With HSE06, we obtain for CrSCl (chromium sulfide chloride) [Pmmn, #59] a theoretical Eg^dir of 1.88 eV.

With HSE06, we obtain for SrMn3InAl7Te16 [P1, #1] an average volume per atom of 34 Å³/atom.

Calculations on a (103)-oriented surface of ScNi3 [P-4m2, #115] with r²SCAN yield a surface formation energy of 2.1 J m-2.

Calculations on the (001) surface of GdWO4Cl [C2/m] (on: cation) with r²SCAN yield an E_ads (CO, metal/metalloid ion site) of -0.45 eV, an E_ads (H2O, metal/metalloid ion site) of -1.01 eV and an E_ads(CO) − E_ads(H2O) on a metal or metalloid ion of 0.55 eV.

In the lab, NaNbO3 (orthorhombic, Pbcm) shows a formation enthalpy of -1287 kJ/mol (298 K). With r²SCAN, we obtain for NaNbO3 (sodium niobate) [P2/c, #13] a heat of formation of -2.7 eV per atom.

With r²SCAN, we obtain for Ni9RuCu2 [P-3m1, #164] an average volume per atom of 11 Å³/atom.

Calculations on IrCu3 [Pnma] with r²SCAN yield a theoretical VBM–CBM gap of 0.0 eV.

With r²SCAN (on a learned potential's structures, which DFT didn't relax again where its forces were small, with any size correction from that potential's own relaxations), we obtain for rhombohedral perovskite BiAlO3 (ion: O, by: vacancy, directions: 3) (remark: here with no correction for the supercell's size) a 3D O vacancy migration barrier of 0.33 eV.